- K2MgGeO4 in F-43m, no. 216, using the K2MgSnO4 cell parameters: HSE06@PBE computed energy band gap 3.46 eV